First-principles data

| Compound | Symmetry | System | Method | Remark | Result |
|---|---|---|---|---|---|
| ordered Mg0.5Hg0.5S | P1, triclinic | Zn replacing Mg (Zn_Mg) (site 1 of 2), substitution level 1/8 | r²SCAN | - | calculated widest gap near the Fermi level 1.420 eV; calculated gap between filled and empty levels 1.420 eV |
| Hf2Ti2SSe7 | P3m1 | Sc substituting for Ti (site 2 of 2), 25% Sc | AM05 | doubtful: the average over energy may be far from the value at the Fermi level itself, and can even change the other way | density of states within about 0.4 eV of the Fermi level 0.296 states/eV per atom |
| Si2GeC3 | Cm, monoclinic | - | r²SCAN | - | mean distance from Si to its 4 nearest neighbours 1.894 Å; mean distance from Ge to its 4 nearest neighbours 1.963 Å |
| CaMo2O4 | Cmcm, orthorhombic | neutral native O interstitial (O_i), 42 atoms/cell | r²SCAN+D3(BJ) | - | density of states within about 0.4 eV of the Fermi level 0.267 states/eV per atom |
| RhPtAg | P4/nmm, tetragonal | Ni replacing Pt (Ni_Pt), 25% Ni-doped | AM05 | - | density of states within about 0.4 eV of the Fermi level 1.047 states/eV per atom |
| Sc2Co3Pt | R-3m, rhombohedral | neutral O at an interstitial site (O_i), 24 atoms/cell | optB88-vdW | - | density of states within about 0.4 eV of the Fermi level 0.978 states/eV per atom; spin polarisation near the Fermi level -26.12 %; net spin moment of the cell 8.271 μB; largest spin moment on one atom 0.857 μB |
| Mn3WFe2B4 | Amm2, orthorhombic | - | SevenNet-l3i5 (machine-learned potential) | - | bulk modulus 255 GPa |
| La3CuSnS7 | P63, hexagonal | Cl replacing S (Cl_S) (site 3 of 3), substitution level 1/28 | HSE | - | calculated widest gap near the Fermi level 2.220 eV; calculated gap between filled and empty levels 0.000 eV |
| TaNb4Mo5 | P4/mmm | - | r²SCAN | - | volume 16.7 Å³ per atom |
| Cu3SbTe4(100) surface | I-42m, tetragonal | 12.1 Å thick | GGA-PBEsol | doubtful: the average over energy may be far from the value at the Fermi level itself, and can even change the other way | density of states within about 0.2 eV of the Fermi level 0.412 states/eV per atom |
| Zr3CoNi2Al3 | - | (10-10) thin film, thickness ≈ 12 Å, indices referred to the ordered cell, Pd substituted for the outermost Ni | GGA-PBEsol | - | density of states within about 0.2 eV of the Fermi level 0.804 states/eV per atom |
| Ba2CoTaO6 | Fm-3m | Hf substituting for Ta, 1 in 4 | r²SCAN | doubtful | substitution energy 0.36 eV |
| C11b Ti2Pd | - | Ru replacing Ti (Ru_Ti), substitution level 1/18 | r²SCAN | - | density of states within about 0.4 eV of the Fermi level 0.789 states/eV per atom |
| GaI2 | C2/m, monoclinic | neutral Ga vacancy (V_Ga), 24 atoms/cell | rVV10 | - | calculated widest gap near the Fermi level 0.997 eV; calculated gap between filled and empty levels 0.000 eV |
| W2Fe3P | P63/mmc | (10-10) surface, 4.1 Å film | r²SCAN | - | mean distance to the nearest neighbour 2.396 Å; distance between the film's outermost nuclei 2.720 Å; shortest distance between two atoms 2.351 Å |
| Bi2Sb2STe5 | P2/m, monoclinic | 2D form, 1 layer thick | rVV10 | - | cleavage energy 0.42 J/m² |